formula, method, remark, E_seg relative to the same defect in bulk NiAl (negative = bound) [eV]
diffusion of the pair of substitutional P and a vacancy on Ni sites along the Σ7 (321)[-111] symmetric tilt grain boundary in CsCl-type NiAl, r²SCAN, not checked against measurements, -1.64